With PET-MAD-S 1.6 (machine-learned potential), we obtain for a (10-10)-oriented surface of intermetallic ScAuIn [P6_3/mmc] (8.3 Å slab) a surface energy of 1.34 J/m². With PBEsol, we obtain for a (100)-oriented surface of intermetallic Ta4Ru [I4/m] (3.6 Å slab) a surface energy of 3.05 J/m². Calculations on a (10-10)-oriented surface of magnesium yttrium copper germanide Mg3Y3CuGe2 [P-62m] (6.2 Å slab) with r²SCAN yield a surface energy of 1.33 J/m². Calculations on the (100) surface of YNiGe3 [Cmmm] (4.0 Å film) with PET-OMAD-S (machine-learned potential) yield a surface energy of 1.27 J/m². Calculations on a (10-10)-oriented surface of intermetallic YIrBi [P-62m] (19.7 Å slab) with vdW-DF-cx (remark: doubtful: it includes the strain energy of another functional's geometry) yield a surface energy of 1.35 J/m². With PET-OMat-S (machine-learned potential), we obtain for a (100)-oriented surface of intermetallic Mg2ScCu [I4/mmm] (6.7 Å slab) a surface energy of 0.98 J/m². Calculations on a (110)-oriented surface of intermetallic CrIrAl2 [Fm-3m] (8.5 Å slab) with LDA (remark: doubtful: it includes the strain energy of another functional's geometry) yield a surface energy of 2.13 J/m². Calculations on a (100)-oriented surface of PbSn2S2Se [Cmc2_1] (11.3 Å slab) with HISS (remark: doubtful: it includes the strain energy of another functional's geometry) yield a surface energy of 0.05 J/m².